Calculated properties

We ran HSE06+D3(BJ) on BiSbS2Te (Cm, No. 8) and found that its volume is 26.1 Å³/atom.
When lanthanum orthoantimonate (I41/a, No. 88) is calculated with DFT-PBEsol (remark: without LO-TO splitting), the top optical phonon is 708 cm-1.